Compound; Symmetry; Theory; Formation enthalpy [eV per atom]
Ti3Rh2Pt; P4/mmm; DFT (r2SCAN); -0.84
CuBSe2; Pna21; DFT (r2SCAN); -0.18